Simulation summary

Formula & System & Theory & Remark & Enthalpy at 298 K with respect to the infinitely separated reactants [kJ/mol] \\
\hline
product complex of the gas-phase protolysis Ta((CH3)3CN)(N(CH3)2)3 + HCOOH → Ta((CH3)3CN)(N(CH3)2)2(HCOO) + HN(CH3)2 & singlet & r2SCAN-D4//ωB97X-D3(BJ) & not checked against measurements & -159.6 \\
product complex of the gas-phase reaction Si(CH3)2(N(CH3)2)2 + Si(OH)3(Si(OH)3) → Si(CH3)2(N(CH3)2)(Si(OH)3) + Si(OH)3(N(CH3)2) & singlet; second reactant: a molecular model of an oxygen vacancy, which is an Si-Si bond; surface modeled: silica & r2SCAN-D4//ωB97X-D3(BJ) & not checked against measurements & -95.5 \\
intermediate of the gas-phase silylation Ta(N(CH3)2)5 + SiH2Cl2 → Ta(N(CH3)2)4(SiHCl2) + HN(CH3)2 & singlet, whose only reacting bonds are the old Ta-N and the new H-N & PW6B95-D3(BJ)//ωB97X-D3(BJ) & not checked against measurements & 31.7 \\
product adduct in the gas-phase ligand-exchange reaction of RuF5 with SiH(CH3)3 to give RuHF4 and SiF(CH3)3 & quartet & PBE0-D3(BJ)//ωB97X-D3(BJ) & not checked against measurements & -268.6 \\
the product complex of the gas-phase abstraction Cu(dmap)2 + OH → Cu(CH3N(CH2)CH2CH(CH3)O)(dmap) + H2O & singlet; dmap: 1-dimethylamino-2-propoxide & PBE0-D3(BJ)//ωB97X-D3(BJ) & not checked against measurements & -216.9 \\
the product complex of the gas-phase protolysis Sn(N(CH3)2)4 + HI → Sn(N(CH3)2)3I + HN(CH3)2 & singlet & r2SCAN-D4//ωB97X-D3(BJ) & not checked against measurements & -149.5 \\
reactant complex of the gas-phase ligand exchange Hf(N(CH3)2)4 + SiCl4 → Hf(N(CH3)2)3Cl + SiCl3N(CH3)2 & singlet & PBE0-D3(BJ)//ωB97X-D3(BJ) & not checked against measurements & -51.9 \\
the product complex of the gas-phase protolysis Co(Me-amd)2 + HCl → Co(Me-amd)Cl + HMe-amd & quartet; HMe-amd: N,N'-dimethylacetamidine, Me-amd: N,N'-dimethylacetamidinate & PBE0-D3(BJ)//ωB97X-D3(BJ) & not checked against measurements & -165.8 \\
product complex of the gas-phase ligand exchange Mo(CH2CHCH2)Cp(CO)2 + TiCl4 → MoCpCl(CO)2 + Ti(CH2CHCH2)Cl3 & singlet & r2SCAN-D4//ωB97X-D3(BJ) & not checked against measurements & 58.0 \\
reactant complex of the gas-phase protolysis Pt(CH3O)(MeCp)(CH3)2 + CH3OH → Pt(CH3O)2(MeCp)(CH3) + CH4 & singlet & PBE0-D3(BJ)//ωB97X-D3(BJ) & not checked against measurements & -46.6 \\
pre-reactive complex for gas-phase ligand exchange between AlH2F and BH3 to form AlH3 and BH2F & singlet & PBE0-D3(BJ)//ωB97X-D3(BJ) & not checked against measurements & -176.8 \\
product adduct in the gas-phase ligand-exchange reaction of TaF5 with Ga(CH3)3 to give Ta(CH3)F4 and Ga(CH3)2F & singlet & r2SCAN-D4//ωB97X-D3(BJ) & not checked against measurements & -92.8 \\
product-complex minimum on the gas-phase potential energy surface for the protolysis NiClI + HI → NiI2 + HCl & triplet & r2SCAN-D4//ωB97X-D3(BJ) & not checked against measurements & -53.6 \\
oxidative-addition intermediate in the homogeneous gas reaction between RhCl(CO) and SiHCl3 that produces RhH(SiCl3)Cl(CO) & triplet, with both the old and the new bonds & ωB97M-V//ωB97X-D3(BJ) & not checked against measurements & -31.6 \\
the reactant complex of the gas-phase ligand exchange WH2(O)Cl2 + AlH3 → WH3(O)Cl + AlH2Cl & singlet & r2SCAN-D4//ωB97X-D3(BJ) & not checked against measurements & -136.6 \\
pre-reactive complex for gas-phase ligand exchange between TaBr5 and SiH(CH3)3 to form TaHBr4 and SiBr(CH3)3 & singlet & ωB97M-V//ωB97X-D3(BJ) & not checked against measurements & -50.8 \\
the reactant complex of the gas-phase protolysis Ni(tmeda)Cl2 + (CH3)2NNH2 → Ni(CH3N(CH3)NH)(tmeda)Cl + HCl & triplet; tmeda: tetramethylethylenediamine & ωB97M-V//ωB97X-D3(BJ) & not checked against measurements & -77.7 \\
an intermediate of the gas-phase ligand exchange Ta(N(CH3)2)5 + SiH2Cl2 → Ta(N(CH3)2)4Cl + SiH2ClN(CH3)2 & singlet, with both the old and the new bonds & PW6B95-D3(BJ)//ωB97X-D3(BJ) & not checked against measurements & -33.0 \\
the reactant complex of the gas-phase protolysis Hf(OH)3Cl + H2O → Hf(OH)4 + HCl & singlet & PW6B95-D3(BJ)//ωB97X-D3(BJ) & not checked against measurements & -52.2 \\
pre-reactive complex for gas-phase ligand exchange between HfH2I2 and SiH4 to form HfH3I and SiH3I & singlet & ωB97M-V//ωB97X-D3(BJ) & not checked against measurements & -34.4 \\
an intermediate of the gas-phase ligand exchange B(CH2CH3)2(CH3) + Zn(C2H5)2 → B(CH2CH3)3 + Zn(C2H5)(CH3) & singlet, with both the old and the new bonds & PBE0-D3(BJ)//ωB97X-D3(BJ) & not checked against measurements & -7.9 \\
product complex of the gas-phase abstraction Ir(MeCp)(chd) + O → Ir(cyclo[CH2CHCHCHCHCH])(MeCp) + OH & triplet; chd: 1,3-cyclohexadiene & PBE0-D3(BJ)//ωB97X-D3(BJ) & not checked against measurements & -235.4 \\
an intermediate of the gas-phase oxidative addition RhCl(CO)2 + GeH4 → RhH(GeH3)Cl(CO)2 & singlet, with both the old and the new bonds & ωB97M-V//ωB97X-D3(BJ) & not checked against measurements & -75.0 \\
product adduct in the gas-phase ligand-exchange reaction of VCl4 with Al(C2H5)3 to give V(C2H5)Cl3 and Al(C2H5)2Cl & doublet & r2SCAN-D4//ωB97X-D3(BJ) & not checked against measurements & -138.0 \\